PBEsol run on InNbPt [F-43m, #216] finished: harmonic average of the effective mass of holes over crystal directions = 0.176 m_e, polycrystalline shear modulus in the Voigt-Reuss-Hill approximation = 65.90 GPa, VRH-averaged elastic modulus E = 174.7 GPa, elastic constant C11 = 242.7 GPa, elastic constant C12 = 129.3 GPa
optB86b-vdW run on LiN9Na2 [C2/m, #12] finished: harmonic average of the effective mass of holes over crystal directions = 2.198 m_e, energy relative to the composition-weighted average of NaN3 and LiN3 in their R-3m forms = 8.112 meV per atom
PBEsol run on Br6CaNa2Sn [R3, #146] finished: harmonic average of the effective mass of holes over crystal directions = 3.910 m_e, polycrystalline shear modulus in the Voigt-Reuss-Hill approximation = 7.34 GPa, VRH-averaged elastic modulus E = 19.80 GPa, elastic constant C11 = 30.29 GPa, elastic constant C12 = 17.17 GPa
optB88-vdW run on Ga3P3S3Tl2 [Pm, #6] (remark: doubtful: the gap is so narrow that the bands may be inverted) finished: harmonic average of the effective mass of holes over crystal directions = 0.574 m_e
LDA run on Ba2CaTe3 [P-3m1, #164] finished: harmonic average of the effective mass of holes over crystal directions = 0.329 m_e, polycrystalline shear modulus in the Voigt-Reuss-Hill approximation = 20.84 GPa, VRH-averaged elastic modulus E = 52.81 GPa, elastic constant C11 = 62.85 GPa, elastic constant C12 = 20.51 GPa
r2SCAN+D4 run on AsSSe2Zn [P-1, #2] (remark: doubtful) finished: harmonic average of the effective mass of holes over crystal directions = 0.861 m_e
LDA run on In4O8Sn [C2/m, #12] (remark: doubtful) finished: harmonic average of the effective mass of holes over crystal directions = 3.658 m_e
r2SCAN+D3(BJ) run on HgIn2Se2Te2 [P2, #3] finished: harmonic average of the effective mass of holes over crystal directions = 0.226 m_e, energy relative to the composition-weighted average of HgIn2Se4 and HgIn2Te4 in their P-42m forms = 7.558 meV per atom
SCAN+rVV10 run on C5Si4Zr [P3m1, #156] (remark: doubtful) finished: harmonic average of the effective mass of holes over crystal directions = 0.689 m_e
r2SCAN+D3(BJ) run on Ag3Ge2LiO6 [P21, #4] (remark: doubtful) finished: harmonic average of the effective mass of holes over crystal directions = 2.369 m_e
PBEsol run on CuLiNa2O2 [I4/mmm, #139] (remark: doubtful) finished: harmonic average of the effective mass of holes over crystal directions = 2.572 m_e
r²SCAN run on AsBCa3O3 [P63/mmc, #194] finished: harmonic average of the effective mass of holes over crystal directions = 0.830 m_e